Computed values

At the DFT-r2SCAN level, a Ga atom (bonded to 5 O; 3.88 Å from the defect) at an O vacancy (charge +2; the missing O was bonded to 3 Ga; nearest metals Ga at 2.2 Å, Ga at 2.3 Å, Ga at 2.7 Å, Ga at 3.3 Å and Ga at 3.8 Å) in Ga2O3 in the amorphous phase (remark: such values missed their lab check; a learned potential made the glass) shows a ⁷¹Ga quadrupolar coupling constant C_Q of 18.4 MHz and an electric-field-gradient (EFG) asymmetry η of 0.37. According to DFT-r2SCAN, Ga-doped tetragonal (P42/nmc) Hf0.5Zr0.5O2 with Ga on 6.25% of cation sites and compensating vacancies on 1.56% of O sites (Hf15Zr15Ga2O63 SQS supercell, one configuration, matched to the polar phase's (111) plane at -3% biaxial strain, own lowest-energy orientation) (remark: not checked against measurements; the tetragonal cell is distorted, and is tetragonal only on average) has a shortest lattice parameter of the pseudocubic cell of 5.089 angstrom, a bpc (apc ≤ bpc ≤ cpc) of 5.097 angstrom and a largest pseudocubic lattice parameter of 5.291 angstrom. According to PBE0-D3(BJ)//ωB97X-D3(BJ), electron-impact dissociative attachment of RhOCl2 gas forming RhCl2 and O⁻ (remark: not checked against measurements) has a thermodynamic energy threshold E_thr at 0 K of 2.00 eV. At the LAK on r²SCAN geometries level, an O atom (bonded to 2 In and 2 Zn; 3.11 Å from the defect) at interstitial H (charge +1; as a hydroxyl; nearest metals Zn at 2.4 Å, Zn at 2.6 Å, In at 2.7 Å, In at 2.9 Å and Zn at 3.0 Å) in amorphous In-Ga-Zn-O (In:Ga:Zn = 5:1:6) (remark: such values missed their lab check; a learned potential made the glass) shows a NQCC C_Q for ¹⁷O of -2.33 MHz. At the RPBE level, Ag/TiN(100) (single adatom, bare surface) (remark: the same calculation in r2SCAN+rVV10 missed its lab check on metal adatoms; the program warned about an electronic state) shows an adatom adsorption energy, E_ads = E(slab+atom) − E(slab) − E(atom) of -0.964 eV. At the DFT-r2SCAN level, bulk Si (Fd-3m) containing As_Si defects at a site fraction of 1.85% (9.2×10²⁰ cm⁻³) (neutral dopants in a periodic supercell, undoped r2SCAN lattice parameters, without SOC) (remark: not checked against measurements; the Fermi level is uncertain) shows a height of the Fermi level above the conduction band bottom of 0.259 eV. At the r²SCAN+rVV10 level, Sn-substituted ZrO2 (monoclinic, P21/c) with a Sn cation fraction of 12.5% (cell and ions relaxed to zero stress, single Zr28Sn4O64 SQS cell) shows an ECN of Sn of 6.5, a mean bond length at Sn sites of 2.113 angstrom, an ECN of Zr of 6.7, a mean bond length at Zr sites of 2.140 angstrom, an ECN of O of 3.4 and a mean bond length at O sites of 2.138 angstrom. At the r²SCAN-D4/SMD//B3LYP-D4 level, the Al(OH)2(H2O)-SbH2 + Br2 reaction in water (Al–Sb bond oxidation, cluster model of AlSb) (single-step oxidation in 1 M etchant, 3 extra water molecules treated explicitly) (remark: this method missed its lab check; the metal has fewer neighbors than in many solids, so may react far more easily than its film; the metal may hold too few waters; ωB97M-V's barriers on metals are below measured ones) shows an activation free energy at 25 °C (largest rise from the reactants or any earlier minimum) of 26.4 kJ mol⁻¹ and a log₁₀(k_TST/s⁻¹) per bond (25 °C, [etchant] = 1 M) of 8.2.